Computed values

crystal; symmetry; method; colour CIELAB (L*); colour CIELAB (a*); colour CIELAB (b*); colour CIELAB (C*)
Ca3Cu8Ga3; C2/m; r²SCAN; 84; 0.00; 6; 6
La8Ag; I4/mmm; r²SCAN; 90; -2; 1; 2
Bi2Te; P-3m1; r²SCAN+rVV10; 88; -3; -3; 4
Au4 Ba3 Ca2 Mg2; P-3m1; r²SCAN; 87; 1; 0.00; 1
Hf4 Pd1 Ru3; Pmmm; r²SCAN; 73; 0.00; 4; 4
Al2 Mg5 Sn1; I4/mcm; r²SCAN; 89; 0.00; -1; 1
Al1 Sc1 Ta1; P4/nmm; r²SCAN; 79; -1; 10; 10
Ca2ScGaO; P4/mmm; r²SCAN; 76; 1; 8; 8
Pt2ZrIn; P63/mmc; r²SCAN; 72; -8; -6; 10
In1 Ni2 Sr2; C2/c; r²SCAN; 79; 2; 4; 4
As1 Nb2 Ta1; I-4; r²SCAN; 79; 0.00; 1; 1
F6 Mg1 Na1 Rb2; Fm-3m; r²SCAN; 9; -4; -9; 10